[r2SCAN + SOC] Nb₁₂MoO₃₃ (P1): valence-band spin splitting = 1 meV, SOC-induced conduction-band spin splitting = 0.00 meV
[r2SCAN + SOC] Cs3NaZn2Sn2 (Pm): valence-band spin splitting = 7 meV, spin-splitting parameter α of the valence band = 0.07 eV Å, SOC-induced conduction-band spin splitting = 13 meV